DFT results

With GGA-PBEsol, we obtain for Mo2Si (I4/mcm) (+3.6% shear strain between [100] and [001]) a lowest optical phonon at the zone centre (negative if imaginary) of 139.9 cm⁻¹.

Calculations on SiGe (P63mc) with DFT-LDA yield a lowest optical phonon at the zone centre (negative if imaginary) of 52.20 cm⁻¹.

With SevenNet-0 (machine-learned potential), we obtain for monoclinic Ga4NP2As (Cm) (+2.4% (001) biaxial strain) a lowest optical phonon at the zone centre (negative if imaginary) of 62.05 cm⁻¹.

With r2SCAN+D3(BJ), we obtain for tetragonal CuPN2 (I-42d) (-2.4% (110) biaxial strain) a lowest optical phonon at the zone centre (negative if imaginary) of 109.7 cm⁻¹, a mean electronic relative permittivity of 6.053 and a long-wavelength refractive index (mean over directions) of 2.460.

Calculations on epsilon-Bi2O3 (Pccn) (+1.5% biaxial strain in the (100) plane) with GGA-PBEsol yield a lowest optical phonon at the zone centre (negative if imaginary) of 30.90 cm⁻¹, a mean electronic relative permittivity of 5.842 and a long-wavelength refractive index (mean over directions) of 2.417. When unstrained Bi2O3 (P21/c) is measured, the refractive index is 2.45 (at 589 nm).

With r²SCAN, we obtain for monoclinic Li2MgGeS2Se2 (C2) a lowest optical phonon at the zone centre (negative if imaginary) of 87.46 cm⁻¹, a mean electronic relative permittivity of 4.545 and a long-wavelength refractive index (mean over directions) of 2.132.

Calculations on wurtz-stannite Cu2CdSiS4 (at p = 5 GPa) with r²SCAN yield a lowest optical phonon at the zone centre (negative if imaginary) of 45.43 cm⁻¹, a mean electronic relative permittivity of 6.796 and a long-wavelength refractive index (mean over directions) of 2.607.

With HSE, we obtain for tetragonal LiFeI4 (lithium iron iodide) (I-4) (remark: not the ground state) a lowest optical phonon at the zone centre (negative if imaginary) of 24.72 cm⁻¹.